{"formula": "reaction AlH(CH3)2* → AlH(CH3)* + CH3* on Al/Ni-terminated NiAl(110) precovered with 3.0 (EtCp) per nm²", "case": "supercell area of 1.64 nm²", "xc": "optB88-vdW//rev-vdW-DF2", "remark": "the same calculation in rev-vdW-DF2 missed its lab check on clean surfaces' barriers; the saddle has no imaginary mode on a rigid slab", "energy barrier for the surface reaction from the adsorbed initial state [eV]": 0.58}
{"formula": "amorphous gallium zinc oxide with an atomic Ga:Zn ratio of 1:1", "case": "Zn atom (bonded to 4 O; 2.86 Å from the defect) at interstitial H (charge +1; as a hydroxyl; nearest metals Zn at 2.2 Å, Zn at 2.5 Å, Ga at 2.7 Å, Zn at 2.7 Å and Ga at 2.8 Å)", "xc": "HSE06 on r2SCAN geometries", "remark": "such values missed their lab check; a learned potential made the glass; includes a lasting rearrangement of the glass", "nuclear quadrupole coupling constant C_Q of ⁶⁷Zn [MHz]": 18.6}
{"formula": "HfZrO4", "sg": "Pc", "case": "Sc on Hf's site next to Ti on Hf's site, polar orthorhombic phase, Hf and Zr in alternate (001) planes, charge -1", "xc": "r2SCAN meta-GGA", "remark": "such values missed their lab check", "initial-state O 1s BE shift vs. pristine bulk (one atom, 2.9 Å from defect center) [eV]": -0.28, "initial-state O 1s BE shift vs. pristine bulk (one atom, 3.0 Å from defect center) [eV]": -0.28, "initial-state O 1s BE shift vs. pristine bulk (one atom, 3.1 Å from defect center) [eV]": -0.04, "initial-state O 1s BE shift vs. pristine bulk (one atom, 3.7 Å from defect center) [eV]": -0.09, "initial-state O 1s BE shift vs. pristine bulk (one atom, 3.8 Å from defect center) [eV]": -0.32, "initial-state O 1s BE shift vs. pristine bulk (one atom, 3.9 Å from defect center) [eV]": -0.13}
{"formula": "In2O3:Te (Ia-3, [Te] = 9.5×10²⁰ cm⁻³, 3.12% of In sites)", "case": "periodic neutral impurity centers of point group 3, first coordination shell of 6 O, pristine r2SCAN lattice vectors, non-SOC calculation", "xc": "TASK on r2SCAN geometries", "remark": "not checked against measurements; another form is close in energy, and other methods may prefer it", "rigid-band E_F − E_CBM of the pure host at equal electron concentration [eV]": 1.110, "density of states at the Fermi energy for a rigid-band model of the pristine host with equal electron density [per eV per cm³]": 1.6e+21}
{"formula": "lone Mn adatom on the bare (010) face of NiSi (space group No. 62 in the Pnma setting, b shortest)", "xc": "transition-state theory on rev-vdW-DF2 with r2SCAN+rVV10's prefactor", "remark": "the same calculation in r2SCAN+rVV10 missed its lab check on barriers; probably depends on the cell's size; the thin slab distorts; the surface is metastable, as it has a lower form", "per-path rate constant for hopping in the direction with the second-lowest barrier at 25 °C [s⁻¹]": 9.8e-12, "per-path rate constant for hopping in the direction with the second-lowest barrier at 100 °C [s⁻¹]": 5.8e-07, "per-path rate constant for hopping in the direction with the second-lowest barrier at 250 °C [s⁻¹]": 0.16, "per-path rate constant for hopping in the direction with the second-lowest barrier at 400 °C [s⁻¹]": 170}
{"formula": "SiH2Cl2* → SiHCl2* + H* on CoSi(100) (Co/Si-terminated) with 1.3 nm⁻² of preadsorbed N,N'-diisopropylacetamidinate", "case": "1.56 nm² cell, iPr-amd: N,N'-diisopropylacetamidinate", "xc": "RPBE//rev-vdW-DF2", "activation energy of the reverse reaction from the separately adsorbed products [eV]": 0.60, "apparent activation energy relative to the gas-phase reactant [eV]": 0.09}
{"formula": "Hf(MeCp) adsorbed on Si-terminated HfSi(210) (axes b < c < a)", "xc": "optB88-vdW//rev-vdW-DF2", "remark": "the same calculation in rev-vdW-DF2 missed its lab check", "formation energy referenced to solid Hf and gas-phase CH4 and H2 [eV]": 4.82}
{"formula": "amorphous hydrogenated silicon carbide (a-SiC:H) containing 42 at.% hydrogen (Si40C44H60 model)", "case": "reaction Si-CH3 + H2S → Si-SH + CH4 of one molecule with one Si-CH3 bond, at a representative 1.89 Å Si–C bond, with the attacked Si coordinated by 4 C, and the leaving C by 3 H and 1 Si at 111°, 111° and 112° to that bond", "xc": "transition-state theory on r2SCAN+rVV10", "remark": "not checked against measurements; the glass is a bond-switching model; may be several orders of magnitude too high; no tunnelling or back reaction", "log10 of the rate constant in s⁻¹ from the pre-reaction complex at 25 °C": -14.7, "common logarithm of the rate per bond in s⁻¹ at sorption equilibrium with 1 bar of gas at 25 °C": -38.4}
{"formula": "O vacancy near the interface of SiO2 on Si-strained Si0.5Ge0.5(001)", "case": "2.0 Å into the amorphous SiO2 from interface 1, total charge +1, reaction: among the atoms of Si-H-Si, a step that breaks Si-H and forms Si-Si and O-H", "xc": "HSE06 + transition-state theory with a kT/h prefactor", "remark": "one path at one site in one model; a more direct path may be much lower; the products have a lower arrangement; not checked against measurements", "base-10 logarithm of the reverse rate constant (s⁻¹) including zero-point energy at 125 °C": -6.8, "base-10 logarithm of the reverse rate constant (s⁻¹) including zero-point energy at 400 °C": 1.5}
{"formula": "gas-phase protolysis Cu(iPr-amd) + HN(CH3)2 → Cu(N(CH3)2) + HiPr-amd", "case": "HiPr-amd: N,N'-diisopropylacetamidine, iPr-amd: N,N'-diisopropylacetamidinate", "xc": "ωB97X-D3(BJ)", "activation entropy at 298 K and 1 bar relative to the separated reactants on the singlet surface [J/(mol K)]": -187.8, "zero-point energy of the singlet transition state relative to the separated reactants [kJ/mol]": -5.2}
{"formula": "zinc-blende GaAs", "sg": "F-43m", "case": "Hf on Ga's site, charge 0, spin 1/2, about D2 symmetry, nucleus: Ga with 4 As at 2.44 to 2.45 Å, 8.04 Å from the atom with the most spin, mean of 4 alike", "xc": "r2SCAN on HSE06 geometries", "remark": "another electronic state than HSE06's; the isotropic part lacks core polarization; in a test radical the isotropic part was over 25% off the all-electron value", "gallium-69 contact hyperfine constant [MHz]": 14.2, "b(⁶⁹Ga) (axial hf term, A∥ = a + 2b) [MHz]": 0.48}
{"formula": "α-cristobalite SiO2(101) with 4.9 single Si-OH groups per nm²", "case": "reaction O-V(NEtMe)3* → O-V(NEtMe)(NMeCHMe)* + HNEtMe (hydrogen transfer between ligands; following O-H* + V(NEtMe)4 → O-V(NEtMe)3* + HNEtMe; the grafted V is bonded to one O of the surface), 1.63 nm² supercell", "xc": "RPBE//r2SCAN+rVV10", "remark": "not checked against measurements", "activation energy [eV]": 1.98, "reverse activation energy from the adsorbed products [eV]": 0.85, "energetic span of the reaction path, desorption included (largest rise from any state to a later one) [eV]": 1.98}
{"formula": "boron-doped GaAs (F-43m) with a dopant concentration of 6.9×10²⁰ atoms/cm³ (3.12% of the gallium replaced)", "case": "periodic dopants in the neutral charge state, lattice vectors of the r2SCAN-relaxed undoped host, spin-orbit effects omitted", "xc": "r2SCAN meta-GGA", "remark": "not checked against measurements", "shift of the valence band maximum on doping, referenced to the host atomic cores [eV]": -0.002, "Bloch spectral weight of the VB edge [%]": 98, "VBM weight on B [%]": 0.4, "CBM shift upon doping, with host-core alignment [eV]": -0.108, "unfolded weight at the conduction band edge E_c [%]": 89, "boron character of the conduction band edge [%]": 3.5}
{"formula": "splitting of Si3H8* into SiH3SiH2* and SiH3* on the silicon-terminated (10-12) face of NbSi2 already carrying 16.9 adsorbed niobium atoms per square nanometer", "case": "supercell area of 1.53 nm²", "xc": "RPBE//rev-vdW-DF2", "remark": "the surface itself rearranges; the layer rearranges into a lower form than its reference; an adsorbed state may be short-lived; the layer is metastable; only an estimate, as no saddle converged; a reactant or product has no intact minimum", "activation energy of the reverse reaction from the separately adsorbed products [eV]": 2.44}
{"formula": "HCO adsorbed on Ru(0001) precovered with 1.3 cod per nm²", "case": "1.59 nm² cell, cod: 1,5-cyclooctadiene", "xc": "optB88-vdW//rev-vdW-DF2", "remark": "the same calculation in rev-vdW-DF2 missed its lab check on clean surfaces", "formation energy relative to CH4(g), H2O(g) and H2(g) [eV]": 1.09}
{"formula": "Ti vacancy in a stack of amorphous ZrO2 between TiN(001) electrodes with 5.2 more O per nm²", "case": "electrode termination layer at interface 1, bonded to 5 N and 1 O atoms, sheet density 8.6×10¹³/cm²", "xc": "LAK", "remark": "one site in one model; includes another atom's leaving its site; includes a wider rearrangement of the stack; not checked against measurements", "formation energy at the electrode's Fermi level against hcp Ti [eV]": 3.90}
{"formula": "dissociation of adsorbed Cu(CH3NC(CH2)NCH3) into adsorbed Cu and adsorbed CH3NC(CH2)NCH3 on Al/Cu-terminated θ-CuAl2(101)", "xc": "r2SCAN+rVV10//rev-vdW-DF2", "remark": "the same calculation in rev-vdW-DF2 missed its lab check; the saddle has no imaginary mode on a rigid slab", "energy barrier for the surface reaction from the adsorbed initial state [eV]": 0.42}
{"formula": "zinc blende Al0.75Sc0.25N co-doped with 4.17% Mg and 4.17% Hf on the cation sites", "case": "no applied stress, one SQS realization with cell contents Al32Sc12Hf2Mg2N48", "xc": "DFT-LDA", "remark": "not checked against measurements", "total energy relative to the wurtzite structure [meV per formula unit]": 112.9}
{"formula": "amorphous indium gallium oxide with an atomic In:Ga ratio of 1:5", "case": "Ga atom (bonded to 4 O; 3.30 Å from the defect) at interstitial H (charge +1; as a hydroxyl; nearest metals Ga at 2.4 Å, Ga at 2.6 Å, Ga at 2.9 Å, Ga at 2.9 Å and In at 3.1 Å)", "xc": "LAK on r2SCAN geometries", "remark": "such values missed their lab check; a learned potential made the glass; includes a lasting rearrangement of the glass", "⁷¹Ga quadrupolar coupling constant C_Q [MHz]": 33.2}
{"formula": "amorphous InGaZnO4 (cooled at 3 K/ps)", "case": "O atom (of those within 4 Å) whose 1s level changes most at an O vacancy (charge +2)", "xc": "r2SCAN meta-GGA", "remark": "such values missed their lab check; a learned potential made the glass; some sites aren't minima in HSE06; some sites include a lasting rearrangement of the glass", "⟨abs(C_Q)⟩ of ¹⁷O over 3 sites bonded to 3 In [MHz]": 5.66, "¹⁷O NQCC magnitude abs(C_Q), averaged over the 4 sites where it is bonded to 1 In, 1 Ga and 1 Zn [MHz]": 4.30, "¹⁷O NQCC magnitude abs(C_Q), averaged over the 4 sites where it is bonded to 1 In, 1 Ga and 2 Zn [MHz]": 2.69}
{"formula": "reaction ZrCpCl* → Zr(Cp)* + Cl* on Si-terminated ZrSi2(021) (axes c < a < b)", "xc": "RPBE//rev-vdW-DF2", "energy barrier for the surface reaction from the adsorbed initial state [eV]": 0.46}
{"formula": "CHC(O)O(ads) on Ir(100)", "xc": "rev-vdW-DF2", "Bader charge on the adsorbate (net) [e]": -0.76, "change in work function due to adsorption of one adsorbate per 1.19 nm² [eV]": 0.38, "maximum harmonic vibrational wavenumber of the adsorbate [cm⁻¹]": 3007}
{"formula": "Cl substituting for Si at the coincidence interface of B20 CoSi(001) with TiN(001)", "case": "area per solute 0.77 nm², supercell with 4:9 surface cells, rotation angle 0°, in-plane strains in TiN of -2.4% and -2.4%", "xc": "RPBE", "remark": "not checked against measurements; an idealized interface, with no sites tried inside the TiN; the interface was relaxed in a higher electronic state", "segregation energy at the most stable site, relative to a substitutional site in bulk CoSi (negative = favorable segregation) [eV]": -2.89}
{"formula": "interstitial oxygen near the interfaces of a HfO2/SiO2 bilayer dielectric on Si(001)", "case": "0.1 Å into the amorphous SiO2 from interface 2, the first interface of SiO2 with HfO2, bonded to 1 Hf + 1 O + 1 Si at charge 0, bonded to 1 Hf + 1 Si at charge -2", "xc": "HISS", "remark": "one site in one model; one charge is only metastable; its depth differs with its charge; the same calculation in HSE06 missed its lab check", "defect level (0/-1) above E_V of silicon [eV]": -0.33}